[r2SCAN+rVV10] clean Ru(0001) surface, (cyclopentadienyl)tris(dimethylamido)hafnium adsorbed on a full inhibitor layer of (dimethylamino)trimethylsilane (bound by SiMe3(NMe2) → SiC5H14N* + ½ H2; 1.9 per nm²), 1.57 nm² of surface per supercell (remark: not checked against measurements): energy of molecular adsorption, with negative values meaning bound = -0.78 eV
[ωB97M-V//r2SCAN+rVV10] methylated amorphous SiO2 (a model of SiOCH), with 2.8 Si-CH3 and 1.4 OH per nm², carrying the product of O-H* + MoCp2H2 → O-MoH2(C5H5)* + CpH, H2 adsorbed, 1.45 nm² of surface per supercell (remark: not checked against measurements; one patch of a glass that a learned potential made; the slab may have a lower form): energy of molecular adsorption, with negative values meaning bound = -0.24 eV
[optB88-vdW//r2SCAN+rVV10] clean W(110) surface, bis(acetylacetonato)dioxomolybdenum adsorbed on a full inhibitor layer of aniline (bound by aniline → C6H6N* + ½ H2; 2.7 per nm²), 1.48 nm² of surface per supercell (remark: not checked against measurements): energy of molecular adsorption, with negative values meaning bound = -2.66 eV
[r2SCAN+rVV10] bare TiN(100) surface, Co(CO)3(NO) adsorbed on a full inhibitor layer of aniline (bound by aniline → C6H6N* + ½ H2; 4.5 per nm²), 1.78 nm² of surface per supercell (remark: not checked against measurements): energy of molecular adsorption, with negative values meaning bound = -0.31 eV